LiTaPtZn (F$\bar{4}$3m)
functional: GW (G0W0 from r²SCAN)
theoretical E$_g$ (direct): 1.681 eV

AsVO$_4$ (I4$_1$/amd)
functional: HSE
theoretical E$_g$ (direct): 2.493 eV
hole effective mass (harmonic mean over directions): 0.550 mₑ

Mg$_2$ZnBN$_3$ (P6$_3$/mmc)
functional: AM05
theoretical E$_g$ (direct): 1.013 eV

MgZnSe2 (R3m)
functional: GW (G0W0 from PBE)
theoretical E$_g$ (direct): 2.882 eV

TiZrSnS$_6$ (Cm), +1.6% (001) biaxial strain, out-of-plane dimension fixed
functional: DD-RSH-CAM
theoretical E$_g$ (direct): 1.879 eV

Cs2Pd3Se4 (Fmmm)
functional: r²SCAN
theoretical E$_g$ (direct): 1.369 eV

Pb$_3$SnS$_4$ (R$\bar{3}$m), at p = 2 GPa
functional: GW (G0W0 from r²SCAN)
theoretical E$_g$ (direct): 0.399 eV

Rb$_3$VO$_4$ (I$\bar{4}$2m), cell parameters taken from K$_3$VO$_4$
functional: r²SCAN
theoretical E$_g$ (direct): 4.139 eV